Computed values

formula, space group, functional, density of states within about 0.4 eV of the Fermi level [states/eV per atom]
InSnSb, P63mc, r2SCAN+SOC, 0.386